Computed values

Formula  Case  Functional  Remark  Result
CH(ad) + O(ad) → C(ad) + OH(ad) on (111)-oriented Mo  -  harmonic transition-state theory on r2SCAN+rVV10//rev-vdW-DF2  the same calculation in rev-vdW-DF2 missed its lab check on barriers  log10 of the forward reaction rate per site in s⁻¹ at unit coverages and 200 °C 4.4; log10 of the forward reaction rate per site in s⁻¹ at unit coverages and 300 °C 5.9; log10 of the forward reaction rate per site in s⁻¹ at unit coverages and 400 °C 6.9; base-10 logarithm of the per-site reverse rate constant in s⁻¹ at 300 °C and unit coverages 11.2
reaction Ru(Me-amd)2* → Ru(Me-amd)* + Me-amd* on Ru(10-15)  Me-amd: N,N'-dimethylacetamidinate  harmonic transition-state theory on RPBE//rev-vdW-DF2  the barrier may be too low, as DFT didn't follow the whole path; the barrier may be far too high, as the path may not begin at the reactant's lowest pose  log10 kf(200 °C) in s⁻¹ 12.6; log10 kf(300 °C) in s⁻¹ 12.7; log10 kf(400 °C) in s⁻¹ 12.8; base-10 logarithm of the per-site reverse rate constant in s⁻¹ at 300 °C and unit coverages 4.5
*CH3OH → *CH3O + *H on Mo5Si3(110) (Si-terminated)  -  harmonic transition-state theory on RPBE//rev-vdW-DF2  -  log10 kf(200 °C) in s⁻¹ 8.8; log10 kf(300 °C) in s⁻¹ 9.4; log10 kf(400 °C) in s⁻¹ 9.9; base-10 logarithm of the per-site reverse rate constant in s⁻¹ at 300 °C and unit coverages -0.6; log10 of the reaction probability per gas-surface collision at 300 °C -8.3
CH3C(O)CHC(CH2)O* + O* -> CH2C(O)CHC(CH2)O* + OH* on Co (0001)  -  harmonic transition-state theory on optB88-vdW//rev-vdW-DF2  the same calculation in rev-vdW-DF2 missed its lab check on barriers; the barrier may be too low, as DFT didn't follow the whole path  log10 of the forward reaction rate per site in s⁻¹ at unit coverages and 200 °C 3.1; log10 of the forward reaction rate per site in s⁻¹ at unit coverages and 300 °C 4.8; log10 of the forward reaction rate per site in s⁻¹ at unit coverages and 400 °C 6.0; base-10 logarithm of the per-site reverse rate constant in s⁻¹ at 300 °C and unit coverages 7.1
decomposition of surface-bound CH2NH2 to surface-bound CHNH2 and hydrogen adatom on W(110)  -  harmonic transition-state theory on r2SCAN+rVV10//rev-vdW-DF2  the same calculation in rev-vdW-DF2 missed its lab check on barriers  log10 kf(200 °C) in s⁻¹ 8.1; log10 kf(300 °C) in s⁻¹ 9.0; log10 kf(400 °C) in s⁻¹ 9.6; base-10 logarithm of the per-site reverse rate constant in s⁻¹ at 300 °C and unit coverages 3.2
*SiHCl2 → *SiCl2 + *H on Mo3Si(110) (Si-terminated)  -  harmonic transition-state theory on optB88-vdW//rev-vdW-DF2  the same calculation in rev-vdW-DF2 missed its lab check on barriers  log10 kf(200 °C) in s⁻¹ 8.6; log10 kf(300 °C) in s⁻¹ 9.4; log10 kf(400 °C) in s⁻¹ 9.9; base-10 logarithm of the per-site reverse rate constant in s⁻¹ at 300 °C and unit coverages 11.5
H loss from AlH(N(CH3)2)* to form Al(N(CH3)2)* + H* on Al3Sc(111) (Al/Sc-terminated)  -  harmonic transition-state theory on rev-vdW-DF2  this method missed its lab check on barriers  log10 kf(200 °C) in s⁻¹ 8.4; log10 kf(300 °C) in s⁻¹ 9.4; log10 kf(400 °C) in s⁻¹ 10.2; base-10 logarithm of the per-site reverse rate constant in s⁻¹ at 300 °C and unit coverages 9.1
ligand detachment step Cu(P(CH3)3)(CH3COCHCOCH3)* → Cu(CH3COCHCOCH3)* + P(CH3)3* on Cu(111)  acac: acetylacetonate  harmonic transition-state theory on r2SCAN+rVV10//rev-vdW-DF2  the same calculation in rev-vdW-DF2 missed its lab check on barriers  log10 kf(200 °C) in s⁻¹ 8.6; log10 kf(300 °C) in s⁻¹ 9.2; log10 kf(400 °C) in s⁻¹ 9.6; base-10 logarithm of the per-site reverse rate constant in s⁻¹ at 300 °C and unit coverages 8.5; log10 of the reaction probability per gas-surface collision at 300 °C 0.0
decomposition of surface-bound O3 to surface-bound O2 and O on Rh(111) with 6.0 coadsorbed Cl atoms per nm²  1.01 nm² cell  harmonic transition-state theory on r2SCAN+rVV10//rev-vdW-DF2  the same calculation in rev-vdW-DF2 missed its lab check on clean surfaces' barriers; an adsorbed state may be short-lived; it may split as it lands; the saddle has no imaginary mode on a rigid slab; the saddle is mainly another motion than the bond's breaking; the slab's lower magnetic state isn't used  log10 kf(200 °C) in s⁻¹ 11.3; log10 kf(300 °C) in s⁻¹ 11.5; log10 kf(400 °C) in s⁻¹ 11.7
CH3N(C)CH2CH2N* → CH3NCH2CH2N* + C* on Al/Ni-terminated NiAl(110)  -  harmonic transition-state theory on RPBE//rev-vdW-DF2  -  log10 kf(200 °C) in s⁻¹ -0.6; log10 kf(300 °C) in s⁻¹ 1.7; log10 kf(400 °C) in s⁻¹ 3.3; base-10 logarithm of the per-site reverse rate constant in s⁻¹ at 300 °C and unit coverages 4.9
the reaction AlF* + H* → Al* + HF* on Al-terminated γ-TiAl(110)  -  harmonic transition-state theory on r2SCAN+rVV10//rev-vdW-DF2  the same calculation in rev-vdW-DF2 missed its lab check on barriers; the saddle has no imaginary mode on a rigid slab; the slab's lower magnetic state isn't used  log10 of the forward reaction rate per site in s⁻¹ at unit coverages and 200 °C -18.0; log10 of the forward reaction rate per site in s⁻¹ at unit coverages and 300 °C -12.5; log10 of the forward reaction rate per site in s⁻¹ at unit coverages and 400 °C -8.6; base-10 logarithm of the per-site reverse rate constant in s⁻¹ at 300 °C and unit coverages 11.1
reaction Co(CH3CH(CH3)NCHCNCH(CH3)CH3)(iPr-dad)* → Co(iPr-dad)* + CH3CH(CH3)NCHCNCH(CH3)CH3* on Co/Si-terminated CoSi(100)  iPr-dad: 1,4-diisopropyl-1,4-diazabutadiene  harmonic transition-state theory on r2SCAN+rVV10//rev-vdW-DF2  the same calculation in rev-vdW-DF2 missed its lab check on barriers; the energy of spin polarization is rev-vdW-DF2's; the saddle has no imaginary mode on a rigid slab; close to its periodic image, so may depend on the cell's size; the barrier may be too low, as DFT didn't follow the whole path; the slab's lower magnetic state isn't used  log10 kf(200 °C) in s⁻¹ 3.9; log10 kf(300 °C) in s⁻¹ 5.5; log10 kf(400 °C) in s⁻¹ 6.6; base-10 logarithm of the per-site reverse rate constant in s⁻¹ at 300 °C and unit coverages -1.7
surface reaction Mo(NH)Cl(ads) + H(ads) → Mo(NH)(ads) + HCl(ads) on Mo/N-terminated β-Mo2N(001)  -  harmonic transition-state theory on RPBE//rev-vdW-DF2  the program warned about an electronic state; probably too high; only an estimate, as no saddle converged  log10 of the forward reaction rate per site in s⁻¹ at unit coverages and 200 °C -16.7; log10 of the forward reaction rate per site in s⁻¹ at unit coverages and 300 °C -11.2; log10 of the forward reaction rate per site in s⁻¹ at unit coverages and 400 °C -7.4; base-10 logarithm of the per-site reverse rate constant in s⁻¹ at 300 °C and unit coverages 11.5
reaction Ir(cod)* → Ir(cyclo[CCH2CH2CHCHCH2CH2CH])* + H* on Ir(111)  cod: 1,5-cyclooctadiene  harmonic transition-state theory on r2SCAN+rVV10//rev-vdW-DF2  the same calculation in rev-vdW-DF2 missed its lab check on barriers  log10 kf(200 °C) in s⁻¹ 7.5; log10 kf(300 °C) in s⁻¹ 8.2; log10 kf(400 °C) in s⁻¹ 8.8; base-10 logarithm of the per-site reverse rate constant in s⁻¹ at 300 °C and unit coverages 5.2
elementary step SiI3CH2CHCH2* → CH2CHCH2* + SiI3* on Si-terminated RhSi(011) in the MnP structure (b < a < c setting)  -  harmonic transition-state theory on r2SCAN+rVV10//rev-vdW-DF2  the same calculation in rev-vdW-DF2 missed its lab check on barriers; a reactant or product has no intact minimum  log10 kf(200 °C) in s⁻¹ 2.5; log10 kf(300 °C) in s⁻¹ 4.5; log10 kf(400 °C) in s⁻¹ 6.0; log10 of the reaction probability per gas-surface collision at 300 °C -1.4
the reaction SiF3CH3* → CH3* + SiF3* on Ru/Si-terminated CsCl-type RuSi(110)  -  harmonic transition-state theory on r2SCAN+rVV10//rev-vdW-DF2  the same calculation in rev-vdW-DF2 missed its lab check on barriers; DFT didn't follow the whole path  log10 kf(200 °C) in s⁻¹ -1.0; log10 kf(300 °C) in s⁻¹ 1.0; log10 kf(400 °C) in s⁻¹ 2.5; base-10 logarithm of the per-site reverse rate constant in s⁻¹ at 300 °C and unit coverages 0.6; log10 of the reaction probability per gas-surface collision at 300 °C -11.6
H loss from CH2NH2* to give CH2NH* and H* on the Si-terminated (210) facet of TiSi (axis convention b < c < a)  -  harmonic transition-state theory on r2SCAN+rVV10//rev-vdW-DF2  the same calculation in rev-vdW-DF2 missed its lab check on barriers  log10 kf(200 °C) in s⁻¹ 1.9; log10 kf(300 °C) in s⁻¹ 3.9; log10 kf(400 °C) in s⁻¹ 5.3; base-10 logarithm of the per-site reverse rate constant in s⁻¹ at 300 °C and unit coverages 3.5
AlCl2* → AlCl* + Cl* on the Al-terminated θ-CuAl2(001) surface  -  harmonic transition-state theory on RPBE//rev-vdW-DF2  -  log10 kf(200 °C) in s⁻¹ 9.3; log10 kf(300 °C) in s⁻¹ 9.9; log10 kf(400 °C) in s⁻¹ 10.4; base-10 logarithm of the per-site reverse rate constant in s⁻¹ at 300 °C and unit coverages 11.9
the reaction CH3C(C)C(CH2)CH2* → CH2CCH2* + CH3CC* on Al-terminated RuAl(100)  -  harmonic transition-state theory on RPBE//rev-vdW-DF2  -  log10 kf(200 °C) in s⁻¹ -1.2; log10 kf(300 °C) in s⁻¹ 1.3; log10 kf(400 °C) in s⁻¹ 3.2; base-10 logarithm of the per-site reverse rate constant in s⁻¹ at 300 °C and unit coverages 1.0
CH3NC(CH3)NCH* + O* -> CH3NC(CH3)NC* + OH* on Ni (111)  -  harmonic transition-state theory on rev-vdW-DF2  this method missed its lab check on barriers  log10 of the forward reaction rate per site in s⁻¹ at unit coverages and 200 °C 0.0; log10 of the forward reaction rate per site in s⁻¹ at unit coverages and 300 °C 2.4; log10 of the forward reaction rate per site in s⁻¹ at unit coverages and 400 °C 4.0; base-10 logarithm of the per-site reverse rate constant in s⁻¹ at 300 °C and unit coverages 0.6
dissociation of adsorbed TaF into adsorbed Ta and F on Al-terminated Al3Ta(110)  -  harmonic transition-state theory on RPBE//rev-vdW-DF2  -  log10 kf(200 °C) in s⁻¹ 0.5; log10 kf(300 °C) in s⁻¹ 2.6; log10 kf(400 °C) in s⁻¹ 4.1; base-10 logarithm of the per-site reverse rate constant in s⁻¹ at 300 °C and unit coverages 10.2
reaction Ni(Me-amd)* → Ni(CH3NC(CH3)NCH2)* + H* on Ni-terminated δ-Ni2Si(100) (axes b < a < c)  Me-amd: N,N'-dimethylacetamidinate  harmonic transition-state theory on optB88-vdW//rev-vdW-DF2  the same calculation in rev-vdW-DF2 missed its lab check on barriers; the barrier may be too low, as DFT didn't follow the whole path  log10 kf(200 °C) in s⁻¹ 4.8; log10 kf(300 °C) in s⁻¹ 6.2; log10 kf(400 °C) in s⁻¹ 7.2; base-10 logarithm of the per-site reverse rate constant in s⁻¹ at 300 °C and unit coverages 8.3
surface dissociation step AlI3* + * → AlI2* + I* on Al/Co-terminated CoAl(110)  -  harmonic transition-state theory on optB88-vdW//rev-vdW-DF2  the same calculation in rev-vdW-DF2 missed its lab check on barriers; an adsorbate has partly split; it probably has a faster way to split  log10 kf(200 °C) in s⁻¹ 11.5; log10 kf(300 °C) in s⁻¹ 11.7; log10 kf(400 °C) in s⁻¹ 11.8
Al(CH3CH(CH2)CH3)* + H* → Al* + CH3CH(CH3)CH3* on Al/Rh-terminated RhAl(110)  -  harmonic transition-state theory on r2SCAN+rVV10//rev-vdW-DF2  the same calculation in rev-vdW-DF2 missed its lab check on barriers  log10 of the forward reaction rate per site in s⁻¹ at unit coverages and 200 °C -6.1; log10 of the forward reaction rate per site in s⁻¹ at unit coverages and 300 °C -2.8; log10 of the forward reaction rate per site in s⁻¹ at unit coverages and 400 °C -0.4; base-10 logarithm of the per-site reverse rate constant in s⁻¹ at 300 °C and unit coverages 2.9